First-principles data

compound; system; theory; remark; result
gaseous MoCpH(CO); name: carbonyl(cyclopentadienyl)hydridomolybdenum; ωB97M-V//ωB97X-D3(BJ); a ground state's spin is unsure; energy of the optimised anion relative to the vertically formed anion -0.31 eV
HCN* → CN* + H* on the Al-terminated Al3Ta(110) surface; -; rev-vdW-DF2; -; "C-H bond length in the transition state (breaking bond) 1.58 Å; TS imaginary mode frequency with a frozen slab (absolute value) 745 1/cm; q_ads(TS), net Bader charge -2.25 e; ZPE difference between transition state and initial state -0.14 eV"
H_i defect in amorphous In-Ga-Zn oxide, cation ratio In:Ga:Zn = 10:1:1; charge -1, with H bonded to In at 1.73 Å, In at 2.20 Å, and 2.26 Å from the nearest O; r2SCAN; "a learned potential made the glass; this method's wavenumbers just missed their lab check"; "highest-frequency H vibrational mode (harmonic) 1830 1/cm; Bader charge of H -0.39 e"
reaction RhO(cod)* → Rh(cod)* + O* on Rh(111); cod: 1,5-cyclooctadiene; RPBE//rev-vdW-DF2; this method puts whole depositions too far uphill; reaction energy E_rxn, non-interacting separate adsorbates -0.20 eV
non-crystalline InGaZnO4; "O atom (bonded to 3 In; 3.12 Å from the defect) at interstitial H (charge -1; as a hydroxyl; nearest metals Ga at 2.4 Å, In at 2.6 Å, Ga at 2.7 Å, Zn at 2.8 Å and In at 3.3 Å)"; HSE06 on r²SCAN geometries; "such values missed their lab check; a learned potential made the glass; it may ionize in a larger cell; metals trap two of the electrons, and in HSE06 such forms are almost never as stable as charge +1"; ¹⁷O quadrupolar coupling constant C_Q 5.60 MHz
aqueous-phase reaction of HF with SiH2(OH)-SiH3 (Si cluster model) that breaks the Si-Si bond; 3 further explicit waters, etchant at 1 mol/L, associative path; DLPNO-CCSD(T)/CBS//B3LYP-D4 plus ωB97M-V/SMD solvation; this method missed its lab check; "free energy of activation ΔG_act (25 °C, max. rise from reactants or any prior minimum) 94.9 kJ/mol; log10 of the per-bond transition state theory rate in s⁻¹ at 25 °C in 1 M etchant -3.8"
SiCl2F on Ni-terminated delta-Ni2Si(100) (axes b < a < c); -; optB88-vdW//rev-vdW-DF2; the same calculation in rev-vdW-DF2 missed its lab check; ΔE_form (ref. HF(g), SiH4(g), HCl(g), H2(g)) -4.42 eV
the gas-phase dissociative electron attachment e⁻ + GaBrI → GaBr + I⁻; -; ωB97M-V//ωB97X-D3(BJ); not checked against measurements; thermodynamic threshold energy at 0 K -2.11 eV